When an ordered monolayer of the phosphonic acid C12H27O3P (R-PO(OH)2 → RPO3* + H2, R = dodecyl) on bare Pt(111) surface (surface density 4.28 molecules per nm², 2 in each cell) is calculated with optB88-vdW on rev-vdW-DF2 geometries (remark: not checked against measurements; noisy by about 0.05 eV), the work function Φ of the uncoated substrate is 6.00 eV.
When an ordered monolayer of the phosphonic acid C6H2F5O3P (R-PO(OH)2 → RPO3H* + ½ H2, R = pentafluorophenyl) on bare Al(111) surface (surface density 4.15 molecules per nm², 2 in each cell) is calculated with optB88-vdW on rev-vdW-DF2 geometries (remark: not checked against measurements; noisy by about 0.05 eV), the work function Φ of the uncoated substrate is 4.21 eV.
We ran optB88-vdW on rev-vdW-DF2 geometries on an ordered monolayer of the thiol C6H6S (R-SH → RS* + ½ H2, R = phenyl) on bare Cu(110) surface (surface density 3.19 molecules per nm², 2 in each cell) (remark: not checked against measurements; noisy by about 0.05 eV) and found that its work function Φ of the uncoated substrate is 4.75 eV.
When an ordered monolayer of the sulfonic acid C10H5F17O3S (R-SO3H → RSO3* + ½ H2, R = 1H,1H,2H,2H-perfluorodecyl) on bare Mo(110) surface (surface density 2.86 molecules per nm², 1 in each cell) is calculated with optB88-vdW on rev-vdW-DF2 geometries (remark: not checked against measurements; noisy by about 0.05 eV), the work function Φ of the uncoated substrate is 4.84 eV.